Calculated properties

RPBE on r²SCAN geometries gives vacancy-mediated Sb diffusion in N1 Ta1 [P-6m2, #187] (on N's site, paired with a vacancy of N) (remark: not checked against measurements; a structure wasn't relaxed in its final electronic state) a solute-vacancy binding energy (positive if they attract) of 0.46 eV.
harmonic transition-state theory on r²SCAN+rVV10//rev-vdW-DF2 gives the reaction Ir(cod)(Cp)* → Ir(cyclo[CCH2CH2CHCHCH2CH2CH])(Cp)* + H* on Ir(211) precovered with 7.7 NH per nm² (1.82 nm² cell, cod: 1,5-cyclooctadiene) (remark: the same calculation in rev-vdW-DF2 missed its lab check on clean surfaces' barriers; an adsorbate's ring lies on the surface, and has nearly left its metal; may be too fast, as any rise to the separated fragments isn't counted) a log10 of the forward rate constant in s⁻¹ (200 °C) of 2.0, a log10 of the forward rate constant in s⁻¹ (300 °C) of 4.1 and a log10 of the forward rate constant in s⁻¹ (400 °C) of 5.7.
HSE06 hybrid DFT predicts that HfO<sub>2</sub>, tetragonal, S.G. P42/nmc, cation sites 6.25% Y and 6.25% V (stress-free, one quasi-random Hf28Y2V2O64 cell) (remark: not checked against measurements; the tetragonal cell is distorted, and is tetragonal only on average) has a shortest edge of the pseudocubic cell of 5.073 Å, a middle edge of the pseudocubic cell of 5.089 Å and a longest edge of the pseudocubic cell of 5.214 Å.
r²SCAN on HSE06 geometries gives F<sub>O</sub>-Al<sub>Ge</sub> in quartz-type GeO<sub>2</sub> (charge -1, spin 1/2, about C1 symmetry, nucleus: O with 2 Ge at 1.73 to 1.79 Å, 1.79 Å from the atom with the most spin, the higher in isotropic coupling's size of 2 such) (remark: this charge is never the stable one) a quadrupole coupling eQVzz/h of ¹⁷O of -6.38 MHz and a net spin on the atom (in its Voronoi cell) of 0.137 electrons.
B3LYP-D4/C-PCM with 12 explicit outer waters gives the [WO<sub>2</sub>F<sub>2</sub>(OH)<sub>2</sub>]³⁻ trianion in the aqueous phase (octahedral, doublet) a mean bond length from W to F of 2.121 Å, a mean bond length from W to oxo of 1.825 Å, a mean bond length from W to hydroxide of 2.052 Å, a number of hydrogen bonds donated to the outer waters of 0.00 and a number of hydrogen bonds accepted from the outer waters of 10.
r2SCAN meta-GGA gives V<sub>Sb</sub>-Si<sub>Sb</sub> in zinc-blende GaSb [F-43m, #216] (charge 0, C1 symmetry, atom: the defect's Si, with 4 Ga as neighbours) an on-site force constant (stiffest axis, with all other atoms held) of 11.7 eV/Å², an on-site force constant (middle axis, with all other atoms held) of 11.0 eV/Å² and an on-site force constant (softest axis, with all other atoms held) of 8.29 eV/Å².
r²SCAN on r²SCAN+rVV10 geometries gives the reaction Si-Si + CH3OH → Si-OCH3 + H-Si of one molecule with one Si-Si bond in hydrogenated amorphous silicon-carbon alloy (a-SiC:H) with 42 at.% H (model composition Si<sub>40</sub>C<sub>44</sub>H<sub>60</sub>) (at one 2.39 Å bond picked for a low transition state, with the attacked Si bonded to 2 C and 2 Si, and the leaving Si to 1 H, 2 C and 1 Si at angles of 98°, 116° and 116° to the bond) (remark: the same calculation in r2SCAN+rVV10 missed its lab check on reaction energies; the glass is a bond-switching model) a reaction energy (from the free gas and the empty glass, negative if favourable) of 0.01 eV.
rev-vdW-DF2//r²SCAN+rVV10 predicts that acetic acid adsorbed on fluorinated wurtzite ZnO(0001), with 5.6 bridging F per nm² (coverage 0.92 per nm², reacted: split into C2H3O2 (on Zn) and H (on F), 1 O-H bond opened) (remark: not checked against measurements; the slab has an unscreened polarization field; other products may be lower) has a reactive adsorption energy from the gas (negative if exothermic) of -1.60 eV.
LDA on r²SCAN+rVV10 geometries gives a (100)-oriented tetragonal ZrO<sub>2</sub> film (P42/nmc) sandwiched between short-circuited tantalum-terminated TaN(111) electrodes (8 cation planes thick, clamped to the polar phase's lattice, pseudocubic indices, fourfold axis in the plane along the polar phase's long axis, rock-salt TaN strained to fit the film, abrupt single-domain model) (remark: not checked against measurements; an electrode reconstructed; an electrode reconstructed in the reference capacitor) an energy relative to the same capacitor with a polar film of -4 meV per formula unit.
PBEsol at r²SCAN's lattice predicts that Ti<sub>Al</sub>-C<sub>N</sub> in 2H-AlN (charge -1, Cs symmetry) has a mean distance from C to 3 Al neighbours (for the defect's C) of 1.911 Å.
HSE06 hybrid DFT predicts that V_O defect in the interface region of SiO<sub>2</sub> on Si(110) (4.3 Å into the amorphous SiO2 from interface 1, at a site bonded to 2 Si, Fermi level at the VBM of Si, against O2 molecules) (remark: one site in one model; not checked against measurements) has a formation energy (charge +2) of 8.08 eV, a formation energy (charge +1) of 7.80 eV and a formation energy (charge 0) of 5.43 eV.
binary-encounter-Bethe (BEB) theory on Hartree-Fock orbitals with an ωB97M-V threshold predicts that gaseous AsOCl (name: chlorooxoarsenic) (remark: this method missed its lab check) has a peak total electron-impact ionization cross section of 7.54 Å².
PBEsol on rescaled r²SCAN geometries predicts that a suspended 0.97 nm diameter [10-10]-oriented nanowire of Si2 Ta1 [P6<sub>2</sub>22, #180] (42 atoms per repeat, as Ta14Si28, 300 K, current along the wire) (remark: not checked against measurements; partly reconstructed from the ideal cut) has a ballistic conductance (Fermi level shifted by -0.2 eV) of 2.60 G₀, a ballistic conductance (Fermi level shifted by -0.1 eV) of 2.17 G₀, a ballistic conductance (Fermi level shifted by +0.1 eV) of 3.33 G₀ and a ballistic conductance (Fermi level shifted by +0.2 eV) of 2.48 G₀.
transition-state theory with Eckart tunneling on PW6B95-D3(BJ)//ωB97X-D3(BJ) predicts that the homogeneous gas reaction GeH<sub>4</sub> + CF<sub>3</sub> → GeH<sub>3</sub> + CHF<sub>3</sub> (abstraction route) has a log10 of the rate constant in cm³ molecule⁻¹ s⁻¹ (100 °C, high-pressure limit) of -13.2, a log10 of the rate constant in cm³ molecule⁻¹ s⁻¹ (200 °C, high-pressure limit) of -13.0, a log10 of the rate constant in cm³ molecule⁻¹ s⁻¹ (300 °C, high-pressure limit) of -12.8 and a log10 of the rate constant in cm³ molecule⁻¹ s⁻¹ (400 °C, high-pressure limit) of -12.6.
r²SCAN+rVV10 on rescaled r²SCAN geometries gives an O<sub>i</sub> center in Mo1 Si2 [I4/mmm, #139] (under 1 bar of O2, if no compound forms) (remark: not checked against measurements) a log10 of the solubility in O atoms per host atom (100 °C) of -19.7, a log10 of the solubility in O atoms per host atom (400 °C) of -13.1 and a log10 of the solubility in O atoms per host atom (800 °C) of -9.9.
LAK on r²SCAN geometries gives cubic SiC (3C, F-43m) with 3.12% of the silicon atoms replaced by sulfur (1.5×10²¹ cm⁻³) (periodic array of neutral dopants, at the undoped r2SCAN lattice, site symmetry 3m, no spin-orbit coupling) (remark: not checked against measurements; one dopant per cell can't show mixed charge states) a number of free carriers per dopant in the host's bands of 0.00.
LAK on r²SCAN geometries predicts that a Ga atom (bonded to 4 O; 3.33 Å from the defect) at an O vacancy holding one H (charge -1; as H on metal; the missing O was bonded to 2 In and 1 Zn; nearest metals In at 1.5 Å, In at 1.8 Å, Zn at 2.1 Å, Ga at 3.3 Å and Zn at 3.5 Å) in low-density amorphous structure of InGaZnO<sub>4</sub> at 5.24 grams per cubic centimetre (remark: such values missed their lab check; a learned potential made the glass; it may ionize in a larger cell; metals trap two of the electrons, and in HSE06 such forms are almost never as stable as charge +1) has a quadrupole coupling C_Q of ⁷¹Ga of 25.8 MHz.
HSE06 on r²SCAN geometries predicts that diamond (Fd-3m) with Tl on 1.56% of the C sites (2.8×10²¹ cm⁻³) (periodic array of neutral dopants, at the undoped r2SCAN lattice, no spin-orbit coupling) (remark: not checked against measurements; the valence band edge is ill-defined) has a calculated mean energy of the minority-spin Tl p level in the gap (above the valence band edge) of 1.32 eV, a calculated bottom of the minority-spin Tl p level in the gap (above the valence band edge) of 0.88 eV, a calculated top of the minority-spin Tl p level in the gap (above the valence band edge) of 1.58 eV, a filling of the minority-spin Tl p level in the gap of 71 % and a share on Tl of the minority-spin Tl p level in the gap of 28 %.
r²SCAN+rVV10 predicts that polar Pca2₁ ZrO<sub>2</sub> with cation-site fractions of 6.25% La and 6.25% Ta ((001) film at +2% biaxial strain, one quasi-random Zr28La2Ta2O64 cell, uniform polarization reversal with oxygen crossing the cation planes, through Pbcm) has a volume per cation site (at the transition state) of 34.35 Å³ and a calculated band gap (at the transition state) of 3.9 eV.
r²SCAN molecular dynamics predicts that one impact of a neutral 25 eV Br atom on HfO<sub>2</sub>(-111) (monoclinic, clean surface) (incident along the normal, aimed at a point 0.1 Å from the highest Hf atom, on a line that passes 1.69 Å from O at the top and 0.10 Å from Hf 0.9 Å below the top, slab at 0 K, depths below the host's highest atom, negative above it) (remark: the total energy wasn't well conserved; one trajectory, not a mean) has a gain in potential energy (at 1.2 fs) of -0.08 eV, a gain in potential energy (at 9.2 fs) of -0.21 eV, a gain in potential energy (at 17.3 fs) of -0.51 eV, a gain in potential energy (at 25.3 fs) of -0.72 eV, a gain in potential energy (at 33.5 fs) of 3.20 eV and a gain in potential energy (at 42.8 fs) of 17.65 eV.
LAK on r²SCAN geometries predicts that an O atom (bonded to 3 Ga; 3.09 Å from the defect) at an O vacancy (charge 0; the missing O was bonded to 2 Ga and 1 Zn; nearest metals Ga at 1.6 Å, Ga at 1.6 Å, Zn at 2.3 Å, Ga at 2.9 Å and Ga at 3.2 Å) in amorphous Ga-Zn-O with Ga:Zn = 5:1 (remark: such values missed their lab check; a learned potential made the glass) has a quadrupole coupling C_Q of ¹⁷O of 5.16 MHz.
r²SCAN molecular dynamics gives one impact of a neutral 35 eV Ar atom on freestanding 1L h-BN (incident along the normal, aimed at a point 0.1 Å from the middle of the widest gap between the top atoms, on a line that passes 1.35 Å from N at the top and 1.38 Å from B at the top, slab at 0 K, depths below the host's highest atom, negative above it) (remark: one trajectory, not a mean) a kinetic energy of the projectile (at 66.9 fs) of 0.77 eV, a kinetic energy of the projectile (at 92.5 fs) of 1.57 eV and a kinetic energy of the projectile (at 114.2 fs) of 1.93 eV.
r²SCAN+rVV10//rev-vdW-DF2 gives Cl-precovered Mo(110) (8.9 Cl per nm²) with adsorbed N<sub>2</sub>O (1.12 nm² cell) (remark: the same calculation in rev-vdW-DF2 missed its lab check on clean surfaces; the layer rearranges into a higher form than its reference, and a lower one may exist; an adsorbed state may be short-lived) an adsorption energy (negative if bound) of -1.25 eV.
G₀W₀@r²SCAN + r²SCAN relaxation energies gives a N<sub>i</sub> center in rhombohedral perovskite LaAlO<sub>3</sub> (remark: a lower state may be missing; r2SCAN misplaces the host's 4f levels; the host's gap may be too narrow; not converged with the cell's size; not checked against measurements) a transition level above valence band (+3/+2) of 1.35 eV and a transition level above valence band (0/-1) of 2.87 eV.
r²SCAN+rVV10 with HSE06 band edges gives interstitial Ar in In4AsP3 [P-43m] (an ordered alloy) (remark: the carriers may be the host's own; a lower state may be missing; a charge may not be stable) a highest stable charge of 2 e and a lowest stable charge of 0.00 e.
HSE06-D3(BJ)//r²SCAN+rVV10 gives the reaction GaH2* + F* + SiH4(g) → GaH3* + SiH3F(g) at a top Ga atom (originally bonded to 5 F) on 5-coordinated surface site of GaF<sub>3</sub> (01-12) (2.01 nm² cell) (remark: not checked against measurements; a state may be metastable) a reaction energy of the ligand's uptake of 0.12 eV.
RPBE on rescaled r²SCAN geometries predicts that a B<sub>i</sub> center in C1 Mo2 [Pbcn, #60] (most stable site, B next to 6 Mo and 2 C, B taken from B2H6 with release of H2) (remark: not checked against measurements) has a solution energy (without zero-point energy) of 0.81 eV and a solution energy (with zero-point energy from r2SCAN) of 0.51 eV.
r2SCAN meta-GGA gives an O vacancy decorated with 2 H atoms in the interfacial region of Al<sub>2</sub>O<sub>3</sub> on In<sub>0.5</sub>Ga<sub>0.5</sub>As(110) (0.3 Å into the amorphous Al2O3 from interface 1, the upper (110) face of In0.5Ga0.5As against Al2O3) (remark: one site in one model; one charge is only metastable; the glass itself may hold the carrier; the same calculation in HSE06 missed its lab check) a transition level above valence band of In0.5Ga0.5As (+1/0) of -0.20 eV.
optB88-vdW//rev-vdW-DF2 predicts that the surface reaction Ni(CH<sub>3</sub>NC(CH<sub>3</sub>)NCH<sub>2</sub>)(ads) → Ni(ads) + CH<sub>3</sub>NC(CH<sub>3</sub>)NCH<sub>2</sub>(ads) on NiAl(100) (Al termination) (remark: this method puts whole depositions too far uphill) has a reaction energy (each species adsorbed separately) of -0.33 eV.
r2SCAN meta-GGA gives an O atom (bonded to 3 In and 1 Ga; 3.03 Å from the defect) at an O vacancy holding two H (charge 0; as two H on metals; the missing O was bonded to 2 In and 2 Ga; nearest metals Ga at 1.8 Å, In at 2.3 Å, Ga at 2.5 Å, In at 2.6 Å and Ga at 3.5 Å) in amorphous In-Ga-O with In:Ga = 3:1 (remark: such values missed their lab check; a learned potential made the glass) a quadrupole coupling C_Q of ¹⁷O of 3.33 MHz and a field-gradient asymmetry η of 0.66.
harmonic transition-state theory on RPBE//rev-vdW-DF2 predicts that the dissociation of adsorbed CH<sub>3</sub>C(CH<sub>3</sub>)OH into adsorbed CH<sub>3</sub>C(CH<sub>2</sub>)OH and H on Pt(111) has a log10 of the forward rate constant in s⁻¹ (200 °C) of 4.2, a log10 of the forward rate constant in s⁻¹ (300 °C) of 5.7, a log10 of the forward rate constant in s⁻¹ (400 °C) of 6.7 and a log10 of the backward rate constant in s⁻¹ (300 °C, per site at unit coverages) of 4.4.
r2SCAN meta-GGA predicts that an O atom (neighbours Zn at 1.95 Å (which has 4 O), Zn at 1.96 Å (4 O), Zn at 2.15 Å (4 O), In at 2.18 Å (6 O); 2.9 Å from the defect) at an O vacancy holding one H (charge +1; as H on metal; the missing O was bonded to 2 In and 2 Zn; nearest metals Zn at 2.0 Å, Zn at 2.0 Å, In at 2.2 Å, In at 2.9 Å and Zn at 3.2 Å) in amorphous In-Zn oxide (In:Zn = 1:5) (remark: such values missed their lab check; a learned potential made the glass; the sign means little, as η is near 1) has a quadrupole coupling C_Q of ¹⁷O of 1.55 MHz and a field-gradient asymmetry η of 0.77.